DFT results

Crystal, Space group, System, Functional, Remark, Change in total cell magnetization due to one vacancy [μB]
orthorhombic LaInO3, Pnma, neutral La vacancy, DFT-r2SCAN, -, 1
ThHf3N5, Cmcm, neutral missing nitrogen atom (V(N)), DFT-r2SCAN, -, 0.00
Cd3SiO5, P4/nmm, neutral missing cadmium atom (V(Cd)), DFT-r2SCAN, -, 2
Tb2Ir2Ga, C2/c, neutral missing terbium atom (V(Tb)), DFT-r2SCAN, 4f moments left out, 0.00
ilmenite-type MgSnO3, R-3, neutral missing tin atom (V(Sn)), DFT-r2SCAN, -, 0.00
TiFe2Al5, I4/mmm, neutral missing titanium atom (V(Ti)), DFT-r2SCAN, -, 0.81
HoGaO3, Pnma, neutral missing oxygen atom (V(O)), DFT-r2SCAN, 4f moments left out, 0.00
MgMo2O4, Fd-3m, neutral missing molybdenum atom (V(Mo)), r2SCAN+U, -, 0.00
TlGeI3, Pnma, neutral missing germanium atom (V(Ge)), r2SCAN+rVV10, -, 0.00
CuHg2AlS4, I-4, neutral missing mercury atom (V(Hg)), DFT-r2SCAN, -, 1
Ca3Mo2O7, Cmc21, neutral missing molybdenum atom (V(Mo)), DFT-r2SCAN, -, 0.00
NiP4O11, P-1, neutral missing oxygen atom (V(O)), r2SCAN+U, -, 0.00